Calculated properties

With r²SCAN, we obtain for SrRuTeO6 (P312) a maximum local spin moment of 1.300 Bohr magnetons.
With HSE06, we obtain for the (110) surface plane of tetragonal W2Rh3Zn (P4/mmm) (film thickness 7.8 Å) (remark: doubtful: it includes the strain energy of another functional's geometry) a γ_surf of 2.83 J m⁻².
Calculations on tetragonal TaNbC2 (I41/amd) with PBEsol yield a softest optical mode frequency at q = 0 (negative if unstable) of 156.4 cm-1.
With r²SCAN, we obtain for a zirconium dopant on a gold site in A15 Nb3Au (doped with 25% zirconium) an a-axis lattice constant of 5.252 Å, an average distance from the impurity site to the 12 nearest atoms of 2.942 Å and an atomic volume change ΔΩ/Ω0 of 2.085 %.
Calculations on the (11-20) surface plane of trigonal Mn6CN2 (P-31m) (film thickness 4.7 Å) with PBEsol+DMFT yield a largest persistent d-electron local moment in the paramagnet of 3.723 Bohr magnetons and a largest unscreened (instantaneous) d-shell local moment of 3.866 Bohr magnetons.
With HSE06, we obtain for the (110) surface plane of orthorhombic La3Pt2NiZnSn2 (Amm2) (film thickness 7.8 Å) (remark: doubtful: it includes the strain energy of another functional's geometry) a γ_surf of 1.17 J m⁻².
Calculations on Al substituting for V (site 1 of 3) in TiV3O8 (P1) (1 in 9) with PBEsol (remark: doubtful: it relaxed to a cell whose proportions differ from the given one's by over 8%) yield a DOS near EF (about ±0.4 eV) of 0.380 states/eV per atom, a spin polarization around the Fermi energy of 80.65 %, a total spin moment ms of the cell of 7 Bohr magnetons and a maximum local spin moment of 0.841 Bohr magnetons.
Calculations on the (010) surface plane of monoclinic In2Ga3P4As (Cm) (film thickness 8.0 Å) with PET-OMat-S (machine-learned potential) yield a γ_surf of 0.58 J m⁻².
Calculations on monoclinic CuAg2TaSSe3 (Cm) with r²SCAN yield an Ag–neighbour distance averaged over the 4 closest atoms of 2.625 Å and a Cu–neighbour distance averaged over the 4 closest atoms of 2.392 Å.
With BEEF-vdW, we obtain for tetragonal HfNb2CN2 (I4mm) a DOS near EF (about ±0.4 eV) of 0.300 states/eV per atom.
Calculations on a neutral sulfur-on-tungsten antisite defect (site 2 of 2) in trigonal Ta2W2S3Se5 (P3m1) (periodic cell with 36 atoms) with MVS yield a DOS near EF (about ±0.4 eV) of 0.369 states/eV per atom.
With BLYP, we obtain for CsAlTe2 (C2/c) (remark: doubtful: it includes the strain energy of another functional's geometry) a ΔHf of -1.06 eV per atom.
Calculations on the (010) surface plane of orthorhombic Ag3SF2 (Immm) (film thickness 7.3 Å) with optB88-vdW yield a WF of 5.44 eV.
With PBEsol, we obtain for Ti3Si4C7 (R3m) (remark: doubtful) a static dielectric constant of 19.3.
With r²SCAN, we obtain for a hafnium dopant on an yttrium site in tetragonal MgYSc4 (P4/mmm) (1-in-4 replacement) an a-axis lattice constant of 3.388 Å, a unit-cell edge length c of 13.22 Å, an average distance from the impurity site to the 12 nearest atoms of 3.321 Å and an atomic volume change ΔΩ/Ω0 of -2.154 %.
With HSE06, we obtain for Au substituting for Mg (4-fold site) in Mg2TiO4 (P4122) (1 in 8) a ΔE_sub of 7.76 eV.
Calculations on Bi substituting for Cu in Ca2CuO3 (Immm) (20% Bi) with r²SCAN yield an a-axis lattice constant of 3.300 Å, a b-axis lattice constant of 3.811 Å, a unit-cell edge length c of 12.45 Å, an average distance from the impurity site to the 4 nearest atoms of 2.152 Å and an atomic volume change ΔΩ/Ω0 of 5.277 %.
Calculations on monoclinic IrPtCo6Ni2 (Pm) with GAM yield a DOS near EF (about ±0.4 eV) of 1.216 states/eV per atom, a spin polarization around the Fermi energy of -70.81 % and a maximum local spin moment of 1.966 Bohr magnetons.
Calculations on ScRu4Sn6 (I-42m) with PET-OMAD-S (machine-learned potential) yield a bulk modulus B of 132 GPa.
With MS-PBEl, we obtain for the (10-10) surface plane of NiAs-type CoS (P63/mmc) (film thickness 5.7 Å) a DOS near EF (about ±0.2 eV) of 0.834 states/eV per atom.
With r²SCAN, we obtain for the (001) surface plane of monoclinic Y3Te2S2 (C2/m) (film thickness 21.5 Å) a DOS near EF (about ±0.2 eV) of 0.270 states/eV per atom.
Calculations on a neutral vacancy on the cesium sublattice in rhombohedral CsTlBr2 (R-3m) (periodic cell with 28 atoms) with TM yield a total spin moment ms of the cell of 0.998 Bohr magnetons and a maximum local spin moment of 0.059 Bohr magnetons.
Calculations on a neutral vacancy on the silver sublattice in tetragonal LaNiAgSi2 (P4/nmm) (periodic cell with 30 atoms) with HSE06 yield a DOS near EF (about ±0.4 eV) of 0.316 states/eV per atom.
Calculations on the (100) surface plane of tetragonal KNaNbOF5 (P4/nmm) (film thickness 11.9 Å) with HSE06 yield an E_vac − E_CBM of 3.26 eV.